DFT results

Formula	Space group	Functional	Remark	net spin moment [μB/atom]
tetragonal ZnBe4Te5	I-4m2	r²SCAN+rVV10	-	0.00
rhombohedral CaSnTe2	R-3m	r2SCAN	-	0.00
chalcopyrite MgSiP2	-	r2SCAN	-	0.00
tetragonal CaGd2BeAl2Si2O12	I4_1/acd	r2SCAN	the magnetic order is undecided	0.00